First-principles data

rutile O2Ti (P42/mnm, #136), Cu-on-Ti substitution (CuTi), net spin 5 μB at charge +2 and 4 μB at charge +1, in a metastable form at charge +1
functional: HISS
remark: the same atoms are lower as another defect; depends on the cell's size; the host also self-traps holes; such values missed their lab check
vertical valence-band-to-defect transition energy, initial charge +2: 2.12 eV